DFT results

formula	space group	case	theory	remark	electron affinity (semilocal DFT) [eV]	semilocal ionisation potential IP = E_vac − EV [eV]	expt.
(0001) CaTh2N3F surface	R-3m	-	r²SCAN+rVV10	-	3.38	5.04	-
(10-10) Li2(NH3)Te surface	P3m1	-	r²SCAN+rVV10	-	1.18	4.02	-
(100) Zn2SeS surface	P-4m2	-	DFT (r2SCAN)	-	3.99	6.07	-
(010) InAsSe3 surface	Cmc2_1	-	r²SCAN+rVV10	-	4.64	5.51	-
WSeS (tungsten sulfoselenide)	P-3m1	(0001) slab	r²SCAN+rVV10	about 0.7 eV less on a face of like energy	4.46	5.20	-
CuGe12Si16P3	P1	(001) surface	r²SCAN+rVV10	-	4.56	4.80	-
(100) cubic silicon nitride surface	-	-	r²SCAN+rVV10	about 0.3 eV more on a face of like energy	3.11	7.11	Si3N4 (amorphous): electron affinity 2 eV
(100) Cs4Zn3As2S2 surface	C2/m	-	r²SCAN+rVV10	-	-0.03	1.79	-
(100) CaHg2Cd2O4(OH)Cl surface	C2/m	-	r²SCAN+rVV10	-	4.48	6.66	-
(100) magnesium aluminate spinel surface	Fd-3m	-	DFT (r2SCAN)	-	0.50	6.73	-